Calculated properties

* bare Cu(111), reaction [C4H9S]* + Hf(OiPr)4 → OiPr* + [C4H9S]Hf(OiPr)3* (Hf(OiPr)4 = tetraisopropoxohafnium) at a full inhibitor layer of butanethiol (bound by BuSH → C4H9S* + ½ H2; 6.1 per nm²), 1.48 nm² cell, gas at 10 Pa: transition-state theory on rev-vdW-DF2//r2SCAN+rVV10 (remark: not checked against measurements; a higher saddle may lie on the way; a surface atom is drawn up, over an unknown barrier; an inhibitor lifts off the surface, over an unknown barrier; an unconfirmed saddle; with estimated vibrations) log10 of the rate constant of the reaction from the adsorbed state in s⁻¹ (250 °C) -13.7